{"formula": "Sr₄HgAl₆O₁₄", "sg": "#136", "xc": "r2SCAN", "magnetic moment per atom [μ_B/atom]": 0.00}